First-principles data

A Se-on-C substitution in 4H-SiC (4H polytype, charge +1, spin 1/2, on the hexagonal site of C, about Cs symmetry, nucleus: C with 4 Si at 1.84 to 1.89 Å, 1.84 Å from the atom with the most spin) was studied in PBEsol on HSE06 geometries, where its ¹³C Fermi contact term a equals 47.6 MHz, its dipolar ¹³C hyperfine coupling constant T (A∥ = a_iso + 2T) equals 0.77 MHz and its atomic spin population (Voronoi partitioning) equals 0.027 electrons.

Within HSE06 hybrid DFT, Mg on C's site next to a vacancy of C in C (Fd-3m) (charge -1, spin 3/2, about C2h symmetry, nucleus: C with 4 C at 1.53 to 1.55 Å, 2.41 Å from the atom with the most spin, mean of 4 alike, the higher in isotropic coupling's size of 2 such) (remark: the ground state is unsure) is found to have a ¹³C Fermi contact term a of 6.95 MHz, a dipolar ¹³C hyperfine coupling constant T (A∥ = a_iso + 2T) of 1.19 MHz, an atomic spin population (Voronoi partitioning) of 0.025 electrons, a s-projected spin magnetization within the atom's PAW sphere of 0.004 electrons and an integrated p spin density inside the atomic PAW sphere of 0.017 electrons.